Computed values

formula	symmetry	case	theory	remark	result
ordered CdS0.8Se0.2	I-4	-	DFT-PBEsol	doubtful	static relative permittivity 10.2
1T-hafnium diselenide	-	+1.6% [1-100] uniaxial strain	vdW-DF3-opt1	-	lowest optical phonon frequency at Γ (imaginary shown as negative) 93.42 cm-1
CuHgInS3	P1	-	DFT-HSE06	-	calculated E_gap 0.71 eV
AuAlS2	R-3m	-	DFT-PBEsol	-	elastic tensor component C13 55.58 GPa; elastic tensor component C33 352.1 GPa; elastic tensor component C44 12.48 GPa; Poisson's ratio (Hill) 0.342; v_L (polycrystal) 4.498 km s⁻¹; transverse elastic wave velocity in the polycrystal 2.204 km s⁻¹
vanadium aluminum carbide MAX phase	P63/mmc	(10-10) in-plane biaxial strain of -1.5%, no out-of-plane cell relaxation	DFT-r2SCAN	-	D(E) averaged from about 0.2 eV below to about 0.2 eV above E_F 0.519 states/eV per atom; strain energy E_s 7.680 meV/atom; direction-averaged in-plane stress σ_ip (positive for tension) -7.337 GPa
LiAg3ZrSe4	P-43m	-	DFT-PBEsol	-	incompressibility 35 GPa
Mn3HgSe2Te2	P3m1	-	DFT-r2SCAN	not the ground state	formation energy per atom -0.59 eV atom⁻¹
PtNi4	I4/m	-	DFT-r2SCAN	-	calculated E_gap 0.00 eV
AuCd2AlSe4	I-42m	lattice parameters set to AgCd2AlSe4 values	N12	without LO-TO splitting	highest optical phonon frequency at Γ 337 cm-1
SrPb2Te3	P-3m1	-	DFT-r2SCAN	-	V/N 36.0 Å3/atom
TlInCd2F4Cl2	I4mm	at p = 2 GPa	DFT-PBEsol	-	lowest optical phonon frequency at Γ (imaginary shown as negative) 43.32 cm-1; ⟨ε_∞⟩ 3.889; polarization-averaged long-wavelength refractive index 1.972
Hf2Rh2AsP	P-4m2	-	DFT-r2SCAN	-	V/N 17.9 Å3/atom